| Compound | Symmetry | System | Functional | Remark | Result |
|---|---|---|---|---|---|
| Bi3Sn2Au4 | C2/m, #12 | - | GGA-PBEsol | without LO-TO splitting | highest zone-center phonon 141 cm-1 |
| Ti6Ge2Si | P31m, #157 | Ti_Ge^{0} defect, 54-atom cell | HISS | - | density of states within about 0.4 eV of the Fermi level 0.424 states/eV per atom |